zincblende InP in F-43m, phosphorus vacancy neighboring silicon replacing indium, charge +1, spin 1/2, about Cs symmetry, nucleus: In with 4 P at 2.54 to 2.61 Å, 4.03 Å from the atom with the most spin, mean of 2 alike / HSE06 (remark: the isotropic part lacks core polarization) / isotropic ¹¹⁵In hyperfine coupling a: 165 MHz / axial ¹¹⁵In hyperfine coupling b (A∥ = a + 2b): 14.5 MHz
bixbyite In2O3, oxygen self-interstitial neighboring titanium replacing indium, charge +2, spin 1/2, on the In site with 6 O at a mean 2.19 Å, about C1 symmetry, nucleus: In with 6 O at 2.13 to 2.24 Å, 4.94 Å from the atom with the most spin / r2SCAN on HSE06 geometries (remark: the isotropic part lacks core polarization) / isotropic ¹¹⁵In hyperfine coupling a: -11.6 MHz / axial ¹¹⁵In hyperfine coupling b (A∥ = a + 2b): 0.68 MHz
monoclinic InGaZnO4 in P2/m, vanadium replacing gallium, Ga and Zn ordered in rows, charge 0, spin 1, about Cs symmetry, nucleus: In with 6 O at 2.15 to 2.21 Å, 3.63 Å from the atom with the most spin, mean of 2 alike / r2SCAN on HSE06 geometries (remark: the isotropic part lacks core polarization) / isotropic ¹¹⁵In hyperfine coupling a: 44.7 MHz / axial ¹¹⁵In hyperfine coupling b (A∥ = a + 2b): 1.05 MHz